Simulation summary

[DFT (r2SCAN)] CaBeB14 (space group Imma): computed Eg = 0.91 eV
[r²SCAN+rVV10] Tl2AgPSe4 (space group I-4, No. 82): computed Eg = 1.22 eV
[hybrid DFT (HSE06)] Mn3O4F2 (space group Cm): computed Eg = 2.21 eV
[r²SCAN+rVV10] Sr(SeH)Br (space group C2/m, No. 12): computed Eg = 3.75 eV
[hybrid DFT (HSE06)] BaCr5S8 (space group C2/m, No. 12): computed Eg = 0.00 eV
[hybrid DFT (HSE06)] BaAsH (space group P21/m): computed Eg = 1.14 eV
[hybrid DFT (HSE06)] TmAgHfS4 (space group Imma, No. 74) (remark: 4f levels left out): computed Eg = 1.63 eV
[hybrid DFT (HSE06)] Ho2SiI2 (space group R-3m) (remark: 4f levels left out): computed Eg = 0.37 eV
[DFT (r2SCAN)] RbGa3P6O20 (space group C2221): computed Eg = 5.62 eV
[hybrid DFT (HSE06)] AuClF2 (space group Pnna): computed Eg = 3.40 eV
[hybrid DFT (HSE06)] KPbAlCl6 (space group P312, No. 149): computed Eg = 4.96 eV
[DFT (r2SCAN)] MnNiAu (space group Imm2, No. 44): computed Eg = 0.00 eV
[hybrid DFT (HSE06)] ScFeCo (space group Imma, No. 74): computed Eg = 0.00 eV
[hybrid DFT (HSE06)] K2UAs2Se6 (space group P-1, No. 2): computed Eg = 2.30 eV
[hybrid DFT (HSE06)] Sn2Se3 (space group P-3m1, No. 164): computed Eg = 0.00 eV
[hybrid DFT (HSE06)] BaHfS3 (space group R-3c, No. 167): computed Eg = 1.99 eV
[hybrid DFT (HSE06)] FrAm(SO4)2 (space group P-1, No. 2): computed Eg = 3.41 eV
[r²SCAN+U+rVV10] Fe(NH3)3F3 (space group P21/c, No. 14): computed Eg = 2.97 eV
[hybrid DFT (HSE06)] RbSrAlF6 (space group Imma, No. 74): computed Eg = 8.92 eV
[hybrid DFT (HSE06)] Ba2SnBiP (space group P21/m): computed Eg = 0.00 eV
[hybrid DFT (HSE06)] Ti2O3 (space group C2/m): computed Eg = 1.90 eV; vs experiment: Ti2O3 (corundum): band gap 0.1 eV (approximate, low-temperature semiconducting phase)
[hybrid DFT (HSE06)] C15H15N3O2S (space group P-1, No. 2): computed Eg = 3.28 eV
[r²SCAN+rVV10] Rb3K2AuP2 (space group R-3m): computed Eg = 1.52 eV
[DFT (r2SCAN)] Ag2GaAl2 (space group P-3m1, No. 164): computed Eg = 0.00 eV
[hybrid DFT (HSE06)] SmFeGe2O7 (space group P21/c) (remark: 4f levels left out): computed Eg = 4.04 eV
[hybrid DFT (HSE06)] Cu2CoBr4 (space group I-42m): computed Eg = 2.76 eV
[hybrid DFT (HSE06)] K3OBr (space group Pm-3m, No. 221): computed Eg = 2.20 eV
[hybrid DFT (HSE06)] Y3InSe6 (space group Cmc21, No. 36): computed Eg = 2.31 eV
[hybrid DFT (HSE06)] MgSn2Br6 (space group C2/m, No. 12): computed Eg = 3.27 eV
[r²SCAN+rVV10] Rb4CeDy3S8 (space group R-3m, No. 166) (remark: 4f levels left out): computed Eg = 0.66 eV
[DFT (r2SCAN)] La4Ni3Pb4 (space group R3, No. 146): computed Eg = 0.00 eV
[r²SCAN+rVV10] In6SnBi2 (space group C2/m, No. 12): computed Eg = 0.00 eV